DFT-r2SCAN gives weberite-type La3TaO7(0 0 1) (outermost layer 2 O, subsurface LaTa, from the bulk band edges) an EA of 1.85 eV.
DFT-HSE06 gives Bi1 I1 O3 Te1(1 1 0) (space group No. 14) (outermost layer O, subsurface O (out of TeO2), Te, TeO (out of TeO2) and O, from the bulk band edges) an EA of 3.02 eV.
DFT-HSE06 predicts that Cu1 K2 O12 P4(0 1 0) (space group No. 9) (outermost layer 2 O, subsurface 2 P, from the bulk band edges) has an EA of 5.29 eV.
DFT-HSE06 gives C9H7BrCuN3O2(1 1 1) (space group No. 2) (outermost layer CNH2Br, subsurface CuC4N2H, from the bulk band edges) an EA of 3.12 eV.
DFT-HSE06 gives Gd1 H2 N1 O5(1 0 -1) (space group No. 4) (outermost layer a half-occupied layer of O, subsurface N (out of NO), O (out of GdO), O, Gd (out of GdO), O (out of NO), H, H, a half-occupied layer of O and 2 O, from the bulk band edges) an EA of 3.86 eV.
r2SCAN+U predicts that B4 Bi1 Cr3 O12(11-23) (space group No. 155) (outermost layer a half-occupied layer of O, subsurface a half-occupied layer of Cr, B, 2 O (out of 3 O), a half-occupied layer of O, O, a half-occupied layer of B, Cr, 2 O, 2 O, B (out of BO) and 2 Cr, from the bulk band edges) has an EA of 3.18 eV.
DFT-r2SCAN predicts that the (010) surface of BaCu4S3 (space group Cmcm) (ending in Ba over 2 S, from the bulk band edges) has an EA of 2.45 eV.
DFT-HSE06 predicts that a (1 1 1)-oriented surface of barium nickel rhodium oxide Ba2NiRhO6 (space group No. 225) (outermost layer a half-occupied layer of Ni, subsurface BaO3, from the bulk band edges) has an EA of 4.19 eV.
DFT-HSE06 gives a (1 0 0)-oriented surface of cerium ruthenium phosphide CeRu4P12 (space group No. 204) (outermost layer 4 P, subsurface 4 Ru, from the bulk band edges) an EA of 4.81 eV.
DFT-HSE06 gives the (100) surface of CdZn3Se4 (space group Amm2) (ending in Zn2Se2 over CdZnSe2, from the bulk band edges) an EA of 4.19 eV.
r2SCAN+rVV10 gives Ba4 O1 P2(0 0 1) (space group No. 139) (outermost layer Ba, subsurface P, from the bulk band edges) an EA of 2.20 eV.
DFT-HSE06 predicts that ordered Sr0.25Ca0.75F2(1 1 1) (space group No. 221) (outermost layer 4 F, subsurface SrCa3, from the bulk band edges) has an EA of 0.30 eV.